## bare CoSi2(111), ending in a Si-Co-Si trilayer, surface Si atom (bonded to 3 Co and 2 Si, and to Co of the adsorbate; 0.1 Å below the adsorbate-free surface's top heavy atom) beside intact adsorbed Co(CO)3(NO), coverage 0.91 per nm²
r²SCAN ΔSCF on r²SCAN+rVV10 geometries results
remark: its lab check passed, but had no case like this; at best metastable, as a reacted form is lower
core-level Si 2p3/2 binding energy (from the Fermi level, calibrated to one measured line): 98.91 eV
core-level Si 2p3/2 binding-energy shift (relative to the substrate's own line): -0.47 eV
initial-state part of the Si 2p3/2 shift (relative to the substrate's own line): -0.30 eV
final-state (screening) part of the Si 2p3/2 shift (relative to the substrate's own line): -0.17 eV

## clean (100) surface of MgO, surface O atom (bonded to 4 Mg, and to Si of the adsorbate; 0.5 Å above the adsorbate-free surface's top heavy atom) beside the adsorbed product of the step SiMe3(NMe2) → SiMe3* + NMe2*, areal coverage of 0.71 per square nanometer
r²SCAN ΔSCF on r²SCAN+rVV10 geometries results
remark: its lab check passed, but had no case like this; the product may have lower forms
core-level O 1s binding energy (from the vacuum level of the adsorbate-free surface, calibrated to one measured line): 535.59 eV
core-level O 1s binding-energy shift (relative to the substrate's own line): 1.72 eV
initial-state part of the O 1s shift (relative to the substrate's own line): 1.80 eV
final-state (screening) part of the O 1s shift (relative to the substrate's own line): -0.08 eV

## aqueous-phase ligand exchange [Ni(C$_{3}$H$_{2}$O$_{4}$)(H$_{2}$O)$_{4}$] + C$_{3}$H$_{2}$O$_{4}$²⁻ → [Ni(C$_{3}$H$_{2}$O$_{4}$)$_{2}$(H$_{2}$O)$_{2}$]²⁻ + 2 H$_{2}$O, ligand, in any protonation state: malonate
r²SCAN-D4/SMD//B3LYP-D4 with 12 explicit outer waters results
remark: the same calculation in ωB97M-V/SMD missed its lab check; the method's mean absolute error on like measurements is 1.9 log units
log10 of the binding constant at 25 °C: 2.7

## 4-atom Ru nanocluster on the clean (10$\bar{1}$0) face of wurtzite-type ZnO, most stable flat-lying geometry
r²SCAN+rVV10 results
remark: its magnetic state differs between methods
shortest Ru-Ru distance within the cluster: 2.22 Å
shortest distance to a surface O atom: 2.16 Å
net Bader charge on the cluster: 0.84 e
net Hirshfeld spin moment on the cluster: 6.8 μB
adhesion energy against the free cluster frozen in this shape (positive if bound): 5.73 eV